{"formula": "TlGeGaF6", "sg": "P3, No. 143", "xc": "DFT-PBEsol", "density ρ [g/cc]": 4.984, "⟨d_NN⟩ [Å]": 2.006, "unit-cell edge length a [Å]": 5.562, "average nearest-neighbor distance at the 3-coordinate Ge site [Å]": 2.060}
{"formula": "Rh3Cu", "sg": "I4/mmm, No. 139", "xc": "DFT (r2SCAN)", "density ρ [g/cc]": 11.67, "⟨d_NN⟩ [Å]": 2.648, "unit-cell edge length a [Å]": 3.745, "lattice parameter c [Å]": 7.551, "average nearest-neighbor distance at the 12-coordinate Cu site [Å]": 2.655}
{"formula": "Cu2SrO4", "sg": "Pmna, No. 53", "xc": "DFT (r2SCAN)", "density ρ [g/cc]": 4.835, "⟨d_NN⟩ [Å]": 1.929, "unit-cell edge length a [Å]": 5.346, "unit cell dimension b [Å]": 4.237, "lattice parameter c [Å]": 8.451, "average nearest-neighbor distance at the 8-coordinate Sr site [Å]": 2.575}
{"formula": "Tl2Li2STe2Se", "sg": "C2, No. 5", "xc": "hybrid DFT (HSE06)", "density ρ [g/cc]": 5.577, "⟨d_NN⟩ [Å]": 2.576, "unit-cell edge length a [Å]": 13.65, "unit cell dimension b [Å]": 6.308, "lattice parameter c [Å]": 6.065, "conventional unit cell angle β [degrees]": 115.9}
{"formula": "CuSiS3", "sg": "Pmma, No. 51", "xc": "rVV10", "density ρ [g/cc]": 2.966, "⟨d_NN⟩ [Å]": 2.187, "unit-cell edge length a [Å]": 10.34, "unit cell dimension b [Å]": 3.462, "lattice parameter c [Å]": 5.878, "average distance between each S atom and its closest neighbour [Å]": 2.165}
{"formula": "TaV", "sg": "Pm-3m", "case": "1 + 1 superlattice", "xc": "DFT (r2SCAN)", "density ρ [g/cc]": 12.27, "⟨d_NN⟩ [Å]": 2.732, "unit-cell edge length a [Å]": 3.155, "mean interatomic distance between tantalum and its 8 nearest neighbouring atoms [Å]": 2.732, "mean interatomic distance between vanadium and its 8 nearest neighbouring atoms [Å]": 2.732}
{"formula": "Y3ScAl4Ge4", "sg": "Cm", "xc": "DFT (r2SCAN)", "density ρ [g/cc]": 4.985, "⟨d_NN⟩ [Å]": 2.743, "unit-cell edge length a [Å]": 8.006, "unit cell dimension b [Å]": 11.40, "lattice parameter c [Å]": 5.555, "conventional unit cell angle β [degrees]": 111.1}
{"formula": "Al5Cu", "sg": "C2/m, No. 12", "xc": "DFT (r2SCAN)", "density ρ [g/cc]": 3.630, "⟨d_NN⟩ [Å]": 2.741, "unit-cell edge length a [Å]": 4.785, "unit cell dimension b [Å]": 8.331, "lattice parameter c [Å]": 4.825, "conventional unit cell angle β [degrees]": 109.3}
{"formula": "V2ScLuO8", "sg": "I-4m2, No. 119", "xc": "hybrid DFT (HSE06)", "density ρ [g/cc]": 5.084, "⟨d_NN⟩ [Å]": 1.778, "unit-cell edge length a [Å]": 6.917, "lattice parameter c [Å]": 6.143, "average nearest-neighbor distance at the 8-coordinate Sc site [Å]": 2.266}
{"formula": "Ga2AgAsTe2", "sg": "I-4m2, No. 119", "xc": "DFT (r2SCAN)", "density ρ [g/cc]": 5.731, "⟨d_NN⟩ [Å]": 2.589, "unit-cell edge length a [Å]": 4.191, "lattice parameter c [Å]": 19.05, "average nearest-neighbor distance at the 4-coordinate Ga site [Å]": 2.567}
{"formula": "PbPtSeTe", "sg": "Amm2, No. 38", "xc": "rVV10", "density ρ [g/cc]": 9.698, "⟨d_NN⟩ [Å]": 2.732, "unit-cell edge length a [Å]": 3.987, "unit cell dimension b [Å]": 4.153, "lattice parameter c [Å]": 12.59, "average nearest-neighbor distance at the 5-coordinate Pt site [Å]": 2.802}
{"formula": "In6Sc4MgCa", "sg": "C2/m, No. 12", "xc": "DFT (r2SCAN)", "density ρ [g/cc]": 5.549, "⟨d_NN⟩ [Å]": 3.101, "unit-cell edge length a [Å]": 8.668, "unit cell dimension b [Å]": 9.161, "lattice parameter c [Å]": 7.358, "conventional unit cell angle β [degrees]": 107.1}
{"formula": "VAlO4", "sg": "C2/m, No. 12", "xc": "hybrid DFT (HSE06)", "density ρ [g/cc]": 3.591, "⟨d_NN⟩ [Å]": 1.720, "unit-cell edge length a [Å]": 9.612, "unit cell dimension b [Å]": 8.620, "lattice parameter c [Å]": 6.685, "conventional unit cell angle β [degrees]": 108.6}
{"formula": "Zn3PbO4", "sg": "P-4m2, No. 115", "xc": "DFT (r2SCAN)", "density ρ [g/cc]": 7.070, "⟨d_NN⟩ [Å]": 2.035, "unit-cell edge length a [Å]": 3.399, "lattice parameter c [Å]": 9.500, "average nearest-neighbor distance at the 4-coordinate Pb site [Å]": 2.379}
{"formula": "Ba2H3Cl", "sg": "P-3m1, No. 164", "xc": "DFT (r2SCAN)", "density ρ [g/cc]": 4.204, "⟨d_NN⟩ [Å]": 2.742, "unit-cell edge length a [Å]": 4.426, "lattice parameter c [Å]": 7.290, "average nearest-neighbor distance at the 20-coordinate Cl site [Å]": 3.761}
{"formula": "Pd2YAs2", "sg": "P-3m1, No. 164", "xc": "DFT (r2SCAN)", "density ρ [g/cc]": 7.646, "⟨d_NN⟩ [Å]": 2.577, "unit-cell edge length a [Å]": 4.171, "lattice parameter c [Å]": 6.510, "average nearest-neighbor distance at the 4-coordinate Pd site [Å]": 2.504}
{"formula": "AlHfSc2N", "sg": "P4/mmm, No. 123", "xc": "DFT (r2SCAN)", "density ρ [g/cc]": 6.079, "⟨d_NN⟩ [Å]": 2.376, "unit-cell edge length a [Å]": 4.389, "lattice parameter c [Å]": 4.388, "average nearest-neighbor distance at the 2-coordinate Hf site [Å]": 2.194}
{"formula": "In2CuPtTi2", "sg": "P-6m2, No. 187", "xc": "DFT (r2SCAN)", "density ρ [g/cc]": 9.511, "⟨d_NN⟩ [Å]": 2.690, "unit-cell edge length a [Å]": 4.562, "lattice parameter c [Å]": 5.657, "average nearest-neighbor distance at the 11-coordinate Cu site [Å]": 2.867}
{"formula": "VTe4", "sg": "P4/mcc, No. 124", "xc": "DFT (r2SCAN)", "density ρ [g/cc]": 6.447, "⟨d_NN⟩ [Å]": 2.809, "unit-cell edge length a [Å]": 6.503, "lattice parameter c [Å]": 6.839, "average nearest-neighbor distance at the 8-coordinate V site [Å]": 2.809}
{"formula": "MnAl2S2Se2", "sg": "P1", "xc": "hybrid DFT (HSE06)", "density ρ [g/cc]": 3.302, "unit-cell edge length a [Å]": 5.618, "unit cell dimension b [Å]": 5.651, "lattice parameter c [Å]": 6.522}
{"formula": "Sn3Os2FeNb3Li3", "sg": "Imm2, No. 44", "xc": "hybrid DFT (HSE06)", "density ρ [g/cc]": 9.995, "⟨d_NN⟩ [Å]": 2.660, "unit-cell edge length a [Å]": 4.404, "unit cell dimension b [Å]": 13.20, "lattice parameter c [Å]": 6.242, "mean interatomic distance between iron and its 8 nearest neighbouring atoms [Å]": 2.648}
{"formula": "Mn3Si", "sg": "P4/mmm, No. 123", "xc": "DFT-PBEsol", "density ρ [g/cc]": 7.565, "⟨d_NN⟩ [Å]": 2.396, "unit-cell edge length a [Å]": 3.922, "lattice parameter c [Å]": 2.753, "average nearest-neighbor distance at the 12-coordinate Si site [Å]": 2.518, "expt.": "Mn3Si (β): density = 6.6 g/cm³ (phase stable above 600°, X-ray)"}
{"formula": "Sr4Pd4Sb3As", "sg": "Imm2", "xc": "DFT (r2SCAN)", "density ρ [g/cc]": 6.346, "⟨d_NN⟩ [Å]": 2.812, "unit-cell edge length a [Å]": 4.472, "unit cell dimension b [Å]": 18.42, "lattice parameter c [Å]": 7.728, "mean interatomic distance between antimony and its 3 nearest neighbouring atoms [Å]": 2.604}
{"formula": "Ru5NiTi", "sg": "P4/mmm, No. 123", "xc": "DFT (r2SCAN)", "density ρ [g/cc]": 10.22, "⟨d_NN⟩ [Å]": 2.505, "unit-cell edge length a [Å]": 3.739, "lattice parameter c [Å]": 7.112, "avg. 1NN shell distance (Ru site) [Å]": 2.648}